crystal & space group & case & experiment & functional & remark & result \\
\hline
rhombohedral TiNa2TeO6 & R-3 & - & - & HSE06 & - & computed band gap 3.7 eV \\
orthorhombic AuCuIn2 & Amm2 & - & - & MS-B86bl & doubtful & mean Fermi speed 10.35 10⁵ m/s \\
gamma′-AlNi3 & Pm-3m & under uniaxial strain of +2% in the [001] direction & - & LDA & without LO-TO splitting & highest Γ-point phonon frequency 354 cm^-1 \\
cubic In2MgCa & Fm-3m & - & - & LDA & - & isotropic aggregate VP 3.802 km s⁻¹; transverse sound velocity vt of the polycrystalline aggregate 2.028 km s⁻¹; elastic-constant Debye temperature TD 235.6 K \\
Zn4InHg3Al4 & I4mm & - & - & r2SCAN & - & ΔEf 0.1 eV per atom \\
tetragonal InIrCa2N & P4/mmm & - & - & r2SCAN & - & atomic volume 20 Å^3/atom \\
BaW2O6 & C2/m & - & - & PBEsol & - & bulk modulus B 104 GPa \\
hexagonal AlB2N3 & P63mc & 8 GPa & - & HSE06+BSE & - & binding energy of the lowest Q = 0 exciton 0.395 eV; lowest bright exciton energy 6.262 eV; refractive index at 589 nm including excitonic effects 2.175 \\
CuIn2AsS2 & I-4m2 & - & - & vdW-DF2 & - & minimum optical phonon frequency ω_min at the Γ point (imaginary modes negative) 40.85 cm^-1 \\
cubic Cu2Ge & Fm-3m & - & - & HSE06 & - & density of states within about 0.2 eV of the Fermi energy 0.318 states/eV per atom; mean Fermi speed 12.43 10⁵ m/s \\
triclinic TiMnF6 & P-1 & - & - & PBEsol & - & maximum zone-centre phonon frequency ω_max of the modelled cell 596.3 cm^-1; largest local spin magnetic moment μ_spin 4.285 μ_B \\
cubic Al2Cu6B & Fm-3m & - & - & HSEsol+SOC & - & density of states within about 0.2 eV of the Fermi energy 0.186 states/eV per atom \\
PdPt2Sb2 & R-3m & - & - & PET-OMat-S (machine-learned potential) & without LO-TO splitting & highest Γ-point phonon frequency 170 cm^-1 \\
rhombohedral ordered Cd0.6Zn0.4S0.8Se0.2 & R3m & - & - & r2SCAN & - & me* 0.15 mₑ \\
tetragonal AlMo2 & I4/mcm & - & - & r2SCAN+rVV10 & - & atomic volume 15 Å^3/atom \\
trigonal Al2C & P-3m1 & at the lattice parameters of Al2B & - & LDA & - & density of states within about 0.2 eV of the Fermi energy 0.389 states/eV per atom \\
monoclinic C2BiO3 & C2/m & biaxially strained by -2.4% in the (100) plane & - & rVV10 & - & minimum optical phonon frequency ω_min at the Γ point (imaginary modes negative) 22.47 cm^-1 \\
TiSiC2 & P-4m2 & at 6 GPa & - & r2SCAN & - & cell length a 3.158 Å; cell length c 4.577 Å; D_calc 3.637 g/cm^3; average nearest-neighbor distance 1.922 Å; minimum first-shell coordination distance d_min of C 1.893 Å; largest C–ligand distance in the first coordination shell 2.010 Å \\
monoclinic ordered Na0.5Li1.5BeS2 & Cm & 2 GPa & - & HSE06 & - & minimum optical phonon frequency ω_min at the Γ point (imaginary modes negative) 95.14 cm^-1 \\
Sc2NbZn & P4/mmm & -2.4% biaxial strain in the (100) plane & - & r2SCAN & - & cell length c 7.793 Å; D_calc 5.439 g/cm^3; average nearest-neighbor distance 2.899 Å; minimum first-shell coordination distance d_min of Sc 2.854 Å; largest Sc–ligand distance in the first coordination shell 3.187 Å; strain component in the direction normal to (100) 1.918 % \\
L12 TiAl3 & Pm-3m & +1% biaxial strain in the (001) plane & - & PET-MAD-S 1.6 (machine-learned potential) & - & minimum optical phonon frequency ω_min at the Γ point (imaginary modes negative) 273.8 cm^-1 \\
trigonal LaMg2S3 & P-3m1 & - & - & HSE06 & - & density of states within about 0.2 eV of the Fermi energy 0.222 states/eV per atom \\
rhombohedral IrLa2Ca & R-3m & - & - & r2SCAN & without LO-TO splitting & highest Γ-point phonon frequency 134 cm^-1 \\
monoclinic AgInSe2 & P2/m & - & AgInSe2 (chalcopyrite, I-42d): band gap 1.24 eV (300 K) & r2SCAN & - & computed band gap 0.2 eV \\